Si3GeO8 [No. 1]
functional: MACE-MPA-0+D3(BJ) (machine-learned potential)
remark: doubtful
formation energy referenced to the I-4 phases of SiO2 and GeO2: 9.640 meV atom⁻¹